DFT results

At the r²SCAN level, AsCuGeTi [P4/nmm] shows a density of 7.09 g/cm³, an energy above competing phases of 72 meV/atom, a cohesive energy of 4.29 eV/atom and a states at Fermi level of 0.21 per eV per atom.
At the r²SCAN+rVV10 level, HgIn2Mg2 [I4/mmm] shows a density of 7.14 g/cm³, a cohesive energy of 2.07 eV/atom and a states at Fermi level of 0.353 per eV per atom.
According to r²SCAN, Al2BaF8 [C2/m] has a density of 3.77 g/cm³, an energy above competing phases of 19 meV/atom and a cohesive energy of 5.46 eV/atom.
According to r²SCAN+rVV10, BaGe3O9Sn [P-6c2] has a density of 4.84 g/cm³, an energy above competing phases of 24 meV/atom and a cohesive energy of 5.24 eV/atom.
According to GGA-PBEsol, ZrZnGa2 [P4/mmm] has a density of 7.59 g/cm³ and a states at Fermi level of 0.24 per eV per atom.
According to r²SCAN, Bi2Cu3KNa2 [R-3m] has a density of 5.71 g/cm³, an energy above competing phases of 110 meV/atom and a cohesive energy of 2.59 eV/atom.
According to r²SCAN+rVV10, Au2Ba3Mg2Te2 [R-3m] has a density of 5.95 g/cm³, an energy above competing phases of 107 meV/atom, a cohesive energy of 3.72 eV/atom and a states at Fermi level of 0.11 per eV per atom.
According to r²SCAN, LiAuSn [P63/mmc] has a density of 9.23 g/cm³, an energy above competing phases of -1 meV/atom, a cohesive energy of 3.18 eV/atom and a states at Fermi level of 0.26 per eV per atom.
According to r²SCAN, NaCl-type LuTe has a density of 9.16 g/cm³, an energy above competing phases of 69 meV/atom and a states at Fermi level of 0.53 per eV per atom.
According to r²SCAN, IrPSr [I41md] has a density of 8.25 g/cm³, a cohesive energy of 5.06 eV/atom and a states at Fermi level of 0.49 per eV per atom.
At the GGA-PBEsol level, K2Li5Sb2 [P-3m1] shows a density of 2.39 g/cm³ and a states at Fermi level of 0.16 per eV per atom.
According to r²SCAN, B4BeSc [Cmmm] has a density of 3.17 g/cm³, an energy above competing phases of -11 meV/atom, a cohesive energy of 5.96 eV/atom and a states at Fermi level of 0.12 per eV per atom.
At the r²SCAN level, BeCuPd [P4/mmm] shows a density of 8.78 g/cm³, an energy above competing phases of 59 meV/atom, a cohesive energy of 4.25 eV/atom and a states at Fermi level of 0.26 per eV per atom.
At the r²SCAN+rVV10 level, Mg2NiPdSb2 [R3m] shows a density of 6.54 g/cm³, an energy above competing phases of 9 meV/atom, a cohesive energy of 3.64 eV/atom and a states at Fermi level of 0.44 per eV per atom.
At the r²SCAN level, Y2TiAl3 [R-3m] shows a density of 4.05 g/cm³, an energy above competing phases of -18 meV/atom, a cohesive energy of 4.44 eV/atom and a states at Fermi level of 0.30 per eV per atom.
At the r²SCAN level, Be2PdS3 [Imm2] shows a density of 3.82 g/cm³, an energy above competing phases of 236 meV/atom, a cohesive energy of 4.16 eV/atom and a states at Fermi level of 0.57 per eV per atom.
Measurements on NNi3 (P6322) find a density of 7.91 g/cm³ (X-ray). According to r²SCAN, NNi3 [R-3c] has a density of 8.16 g/cm³, an energy above competing phases of 43 meV/atom, a cohesive energy of 4.65 eV/atom and a states at Fermi level of 0.44 per eV per atom.
According to r²SCAN, HgLiS [I4/mmm] has a density of 4.39 g/cm³ and an energy above competing phases of 77 meV/atom.
At the r²SCAN level, AlB3 [R-3m] shows a density of 2.73 g/cm³, an energy above competing phases of 105 meV/atom, a cohesive energy of 5.49 eV/atom and a states at Fermi level of 0.21 per eV per atom.
At the GGA-PBEsol level, Al3AuLi2 [P3m1] shows a density of 5.18 g/cm³ and a states at Fermi level of 0.29 per eV per atom.
At the r²SCAN+rVV10 level, CaCuF4 [I4/mcm] shows a density of 4.05 g/cm³, an energy above competing phases of -14 meV/atom and a cohesive energy of 4.74 eV/atom.
According to r²SCAN, BeO4SiSr [I-4] has a density of 3.58 g/cm³, an energy above competing phases of 3 meV/atom and a cohesive energy of 6.27 eV/atom.
According to r²SCAN, Nd2O2Se3Ti [Cmcm] has a density of 5.91 g/cm³.
As measured, Na3NbO4 (C2/m) has a density of 3.84 g/cm³ (form A, monoclinic, X-ray density, Z = 8, X-ray powder diffraction). According to r²SCAN+rVV10, Na3NbO4 [C2/m] has a density of 3.93 g/cm³, an energy above competing phases of -113 meV/atom and a cohesive energy of 5.17 eV/atom.